Calculated properties

| Compound | Case | Method | Remark | Result |
|---|---|---|---|---|
| indium gallium oxide (amorphous, 1 In per 1 Ga) | O atom (bonded to 2 In and 1 Ga; 3.12 Å from the defect) at an O vacancy holding one H (charge +1; as H on metal; the missing O was bonded to 3 In and 1 Ga; nearest metals In at 2.5 Å, In at 2.5 Å, In at 2.7 Å, Ga at 2.7 Å and In at 3.0 Å) | r2SCAN | not checked against measurements; a learned potential made the glass; includes a lasting rearrangement of the glass; without the cell's charged background, about 0.2 eV higher per unit of positive charge; with the core hole its sign may differ | initial-state O 1s binding-energy shift (relative to its element's mean in the defect-free film) -0.20 eV; initial-state O 1s binding-energy shift (relative to the same atom without the defect) 0.06 eV |
| gas-phase oxidative addition of HI to Pt(PF₃)₃ to form PtHI(PF₃)₃ | - | transition-state theory with Eckart tunneling on ωB97M-V//ωB97X-D3(BJ) | this method missed its lab check on rates; a lower saddle may exist; part of the path wasn't followed, so the barrier may be higher; overstated, as the saddle lies below the reactants; may be far slower at low pressure | log10 of the reaction probability per collision (100 °C, high-pressure limit) -2.0; log10 of the reaction probability per collision (200 °C, high-pressure limit) -2.3; log10 of the reaction probability per collision (300 °C, high-pressure limit) -2.6; log10 of the reaction probability per collision (400 °C, high-pressure limit) -2.7 |
| anatase (TiO₂) | N-for-O substitution (NO), net spin moment: 1 μB for charge +6, 0 μB for charge +5, metastable defect configuration for charge +5 | HSE06 | it has rearranged away from the named sites; one charge is never the lowest (negative U); an unsure charge correction; such barriers missed their lab check, and real ones can be far lower | Marcus capture barrier (electron capture at charge +6) 0.00 eV |
| an extra Mo atom in amorphous As2Se3 | charge 0, mean over cells | r2SCAN | not checked against measurements; a learned potential made the glass; a saddle is unconfirmed; a lower path may be missing; the guest binds to a flaw of the glass in some cells; the glass settles at the lowest site, which raises the barrier | barrier to migrate 10 Å from its lowest site 2.43 eV |